DFT results

According to r²SCAN, Zr3Fe7B2 (R-3m) has a boron electric field gradient (Vzz) of -0.49 ×10²¹ V/m², an asymmetry parameter η of the B EFG tensor of 0.00, a B quadrupolar coupling magnitude of 0.486 MHz and a highest B NQR frequency of 0.243 MHz.
According to r²SCAN+rVV10, VTe5 (Cmcm) has a vanadium electric field gradient (Vzz) of 3.28 ×10²¹ V/m², an asymmetry parameter η of the V EFG tensor of 0.21, a V quadrupolar coupling magnitude of 4.13 MHz and a highest V NQR frequency of 0.881 MHz.
At the r²SCAN level, gamma-Si3N4 (Fd-3m) shows a nitrogen electric field gradient (Vzz) of 2.94 ×10²¹ V/m², an asymmetry parameter η of the N EFG tensor of 0.00, a N quadrupolar coupling magnitude of 1.45 MHz and a highest N NQR frequency of 1.09 MHz.
At the r²SCAN level, CdSb2O6 (P-31m) shows a cadmium electric field gradient (Vzz) of -0.77 ×10²¹ V/m², an asymmetry parameter η of the Cd EFG tensor of 0.00, an antimony electric field gradient (Vzz) of 5.61 ×10²¹ V/m², an asymmetry parameter η of the Sb EFG tensor of 0.00, a Sb quadrupolar coupling magnitude of 73.6 MHz and a highest Sb NQR frequency of 22.1 MHz.
At the r²SCAN level, Y2NiAu (Amm2) shows a nickel electric field gradient (Vzz) of -2.42 ×10²¹ V/m², an asymmetry parameter η of the Ni EFG tensor of 0.05, a Ni quadrupolar coupling magnitude of 9.47 MHz and a highest Ni NQR frequency of 4.74 MHz.
At the r²SCAN+rVV10 level, C10H14B2Cl4N2O4Pt (P-1) shows a nitrogen electric field gradient (Vzz) of 1.49 ×10²¹ V/m², an asymmetry parameter η of the N EFG tensor of 0.30, a N quadrupolar coupling magnitude of 0.735 MHz, a highest N NQR frequency of 0.607 MHz, a boron electric field gradient (Vzz) of 2.96 ×10²¹ V/m² and an asymmetry parameter η of the B EFG tensor of 0.28.
According to r²SCAN+rVV10, HgAl2Te3Se (P1) has a selenium electric field gradient (Vzz) of -14.6 ×10²¹ V/m² and an asymmetry parameter η of the Se EFG tensor of 0.31.
According to r²SCAN, PbLaO2Cl (P21/m) has a chlorine electric field gradient (Vzz) of -0.56 ×10²¹ V/m², an asymmetry parameter η of the Cl EFG tensor of 0.24, a Cl quadrupolar coupling magnitude of 1.10 MHz and a highest Cl NQR frequency of 0.556 MHz.